{"compound": "Se", "space_group": "Cmme", "system": "at 6 GPa", "method": "optPBE-vdW", "electronic density of states near the Fermi level (within about 0.4 eV) [states/eV per atom]": 0.549}
{"compound": "Sc3As2Se", "space_group": "P6_3/mmc", "system": "+3% uniaxial strain parallel to [0001]", "method": "DFT (LDA)", "electronic density of states near the Fermi level (within about 0.4 eV) [states/eV per atom]": 0.351}